r²SCAN+SOC gives a neutral S vacancy in Hf3SSe3Te2 (P3m1) (36-atom cell) a density of states within about 0.4 eV of the Fermi energy of 0.275 states/eV per atom. DFT (PBEsol) gives Ca$_{2}$HfO$_{4}$ (Pbam) a formation energy from the elements of -3.31 eV/atom. DFT-LDA predicts that the (010) facet of Ag$_{3}$Zn$_{3}$Ga$_{2}$ (C2/m) (6.8 Å thick) (remark: doubtful: it includes the strain energy of another functional's geometry) has an E$_{surf}$ of 1.30 J m⁻². Experimentally, CdSe (F-43m) has a band gap of 1.7 eV (sphalerite, 300 K, direct). r²SCAN+D4 predicts that zinc-blende CdSe has a calculated widest DOS gap near the Fermi level E$_{F}$ of 1.030 eV and a calculated HOMO-LUMO energy gap ΔE$_{HL}$ of 1.030 eV.